Simulation summary

Compound; Case; Functional; Remark; Result
aqueous oxidation of the Si-C bond of Si(OSiH3)(OH)2-CH3 (a cluster model of a low-k organosilicate) by HO2⁻; 3 further explicit waters, etchant at 1 mol/L, multistep oxidation; ωB97M-V/SMD//B3LYP-D4; "this method missed its lab check; probably too high, as this functional overestimates saddles with a long O-O bond"; electronic energy of transition state 2 with respect to the isolated reactants, C-O formation, Si-C cleavage, O-O cleavage and H transfer 51.9 kJ/mol
the aqueous cleavage of the Sn-O bond of Sn(CH3)2(OH)-OSn(OH)2CH3 (a cluster model of a tin-oxo resist) by H3PO4; 3 further explicit waters, etchant at 1 mol/L, a path on which the metal first binds the new group; ωB97M-V/SMD//B3LYP-D4; "this method missed its lab check; no saddle was found, so a constrained structure stands in for it; includes the metal's uptake of water; the metal may hold too few waters; forms with a further bridge, which can be much lower, were left out"; relative electronic energy of TS2 (Sn-O scission, separated reactants as zero) -96.7 kJ/mol
wet-etch step in which H3PO4 in water breaks the Si-N bond of the SiCN cluster model Si(OH)3-N(CH3)SiH3; 3 further explicit waters, etchant at 1 mol/L, associative path; ωB97M-V/SMD//B3LYP-D4; "this method missed its lab check; a structure keeps a stray imaginary mode"; relative electronic energy of TS2 (Si-N scission, separated reactants as zero) -66.5 kJ/mol
Si-Si bond rupture of SiH2-Si under attack by HF2⁻ (with NH4⁺) in aqueous solution, on an edge of a ten-atom cage of silicon with H caps, as on a (100) face (cluster model); 3 further explicit waters, etchant at 1 mol/L, its parts already together, associative path; ωB97M-V/SMD//B3LYP-D4; "this method missed its lab check; no saddle was found, so a constrained structure stands in for it"; TS2 electronic energy referenced to the free reactants (Si-Si bond-breaking step) 51.8 kJ/mol